Calculated properties

NbHf3CN2 (010) (Imm2, orthorhombic), 6.8-Å-thick slab by r2SCAN+SOC (remark: doubtful: it includes the strain energy of another functional's geometry) -> surface energy 1.6 J/m²
Sn2Ga3FeSc3 (10-10) (P-62m, hexagonal), 18.0-Å-thick slab by HSE06 hybrid DFT (remark: doubtful: it includes the strain energy of another functional's geometry) -> surface energy 1.1 J/m²